Simulation summary

LiPd₄InSi [P4/mmm] / phonons alone in PBEsol, at 300 K / mean free path of electrons at 300 K: 24.1 nm
Ag₃TeBr [Cc] / PBE / magnetic moment: 0.00 μB per atom